First-principles data

monoclinic zirconium titanium oxide (ZrTi11O24) in Cm, no. 8; r2SCAN; shear modulus of elasticity 64 GPa; elastic modulus (E) 172 GPa
triclinic calcium titanium nitride (Ca4TiN4) in P-1, no. 2; r2SCAN; shear modulus of elasticity 48 GPa; elastic modulus (E) 125 GPa
trigonal CeSc2In9B12O36 in P312, no. 149; r2SCAN; ρ 5.11 g cm⁻³; decomposition energy ΔEd (compound minus competing phases) 7 meV atom⁻¹; cohesive energy (E_coh) 6.03 eV per atom
Ni2In-type CaF2; r2SCAN; formation energy per atom -4.05 eV per atom; vs experiment: CaF2 (fluorite, Fm-3m): formation enthalpy = -1228 kJ/mol (298.15 K)
MgZn2Be3S6 in Pc, (210) surface; r2SCAN; surface formation energy 0.54 J/m^2
monoclinic titanium vanadium oxide (Ti2V2O9) in C2/m, no. 12; r2SCAN; K0 53 GPa
trigonal Rb2Ni9In7 intermetallic in P-3m1, no. 164; r2SCAN+rVV10; proportion of the equilibrium particle surface occupied by the dominant facet type 78 %; elongation of the crystal's equilibrium form 1
tetragonal GeSi4P5 in P42/m, no. 84; r2SCAN; volume per atom 26.8 Å³/atom
In2SnN2 in P63/mmc; r2SCAN; net magnetization 0.00 μB per atom
rhombohedral calcium magnesium telluride (CaMgTe2) in R-3m, no. 166; r2SCAN+rVV10; formation energy per atom -1.44 eV per atom
triclinic magnesium ruthenium tungsten oxide (Mg3RuW4O16) in P-1, no. 2; r2SCAN+U; K0 162 GPa
tetragonal Y5Ir3 intermetallic in P4/ncc, no. 130; r2SCAN; shear modulus of elasticity 30 GPa; elastic modulus (E) 81 GPa